## Mg<sub>5</sub>ZnO<sub>6</sub> (R32), nitrogen-on-oxygen substitution (site 1 of 3), 1 in every 24 substituted
PBEsol results
ΔE<sub>sub</sub>: 5.92 eV

## Hf<sub>2</sub>WTiO<sub>8</sub> (Pm)
HSE06 results
remark: doubtful: the cell isn't fully relaxed
DOS within ~0.4 eV of E<sub>F</sub>: 0.005 states/eV per atom
maximum local spin moment: 0.751 Bohr magnetons

## TiCuB (Cmcm)
PBEsol results
DOS within ~0.2 eV of E<sub>F</sub>: 0.360 states/eV per atom
modulus of rigidity (Hill average): 140.8 GPa
E<sub>VRH</sub>: 341.3 GPa
Poisson's ratio (Voigt–Reuss–Hill average): 0.211
polycrystalline longitudinal sound velocity: 7.773 km/s
polycrystalline transverse sound velocity: 4.702 km/s

## CsSrF3 (Pm-3m), S substituting for F, 1 in 21
RS-DDH results
calculated highest occupied to lowest unoccupied eigenvalue gap: 4.603 eV
total magnetization of the cell: 1 Bohr magnetons
maximum local spin moment: 0.793 Bohr magnetons

## LaSc<sub>5</sub>Rh<sub>4</sub>(110) surface (P4/mmm), 9.1 Å slab
PET-OMat-S (machine-learned potential) results
γ<sub>surf</sub>: 1.18 J m-2

## Sc<sub>2</sub>SbSe(11-20) surface (P-6m2), 7.9 Å slab
LDA results
DOS within ~0.2 eV of E<sub>F</sub>: 0.713 states/eV per atom

## CaLa(110) surface (P4/nmm), 10.5 Å slab
MS-B86bl results
work function: 2.62 eV

## Ni<sub>4</sub>Cu<sub>3</sub>Al (I4/mmm)
r2SCAN results
heat of formation: -0.15 eV atom⁻¹

## SiS (Cmc21), sheet, 2 layers
MS-B86bl results
electron affinity (EA): 4.42 eV

## ZrSnS<sub>4</sub> (Cm)
HSE06+D3 results
calculated minimum vertical band gap: 1.708 eV

## Ca<sub>2</sub>ZrPt<sub>3</sub>Ge<sub>4</sub> (P-4m2)
r2SCAN results
lattice parameter a: 4.207 Å
lattice constant c: 11.12 Å

## Hf4Mn (I4/m)
HSE06 results
DOS within ~0.4 eV of E<sub>F</sub>: 0.679 states/eV per atom

## Hf<sub>4</sub>ZnInC<sub>2</sub> (P-6m2), neutral zinc antisite on the hafnium site (site 1 of 2), 32-atom cell, chemical potentials of the pure elements
PBEsol results
formation energy: 3.34 eV

## FrCuF<sub>3</sub> (I4/mcm)
PBEsol results
elastic stiffness constant C<sub>44</sub>: 20.89 GPa
Poisson's ratio (Voigt–Reuss–Hill average): 0.291
polycrystalline longitudinal sound velocity: 2.844 km/s
polycrystalline transverse sound velocity: 1.545 km/s
Debye temperature (elastic): 198.8 K

## K<sub>2</sub>Cu<sub>3</sub>Se<sub>4</sub>O<sub>12</sub> (P-1)
r²SCAN+D4 results
maximum local spin moment: 0.707 Bohr magnetons

## MnCo<sub>5</sub>(101) surface (P4/mmm), 7.1 Å slab
r2SCAN results
remark: doubtful
work function: 4.44 eV

## Mn<sub>2</sub>NiO<sub>8</sub>, technetium-on-manganese substitution in a sheet, 1 in every 6 substituted
PBEsol+U results
total magnetization of the cell: 6 Bohr magnetons
maximum local spin moment: 1.586 Bohr magnetons

## Sc6IrAg5 (Immm), neutral Ag vacancy (site 2 of 3), 24-atom cell, from the pure elements
PBEsol results
formation energy: 1.19 eV

## Co3CuAl4 (P2/m), (110) surface, 4.6 Å film
r2SCAN results
γ<sub>surf</sub>: 1.71 J m-2

## TiMo<sub>2</sub>S<sub>6</sub> (Cm), 2D slab, 1L nanosheet
rVV10 results
electron affinity (EA): 6.10 eV

## Fe<sub>4</sub>Co<sub>3</sub>NiB<sub>4</sub> (Amm2)
BEEF-vdW results
DOS within ~0.4 eV of E<sub>F</sub>: 0.856 states/eV per atom
spin polarization around the Fermi energy: -38.43 %
maximum local spin moment: 2.070 Bohr magnetons

## Rb4CuAu3O8 (Cm)
HSE06 results
atomic volume: 21.6 Å³/atom

## Pd3AuSn, (001) film, about 9 Å thick (on the ordered crystal's own axes), with Sb for the outermost Sn
HSE06 results
work function: 4.92 eV

## GeBi4Te7 (P-3m1), P substituting for Te (site 3 of 4), 1 in 21
rVV10 results
ΔE<sub>sub</sub>: 1.26 eV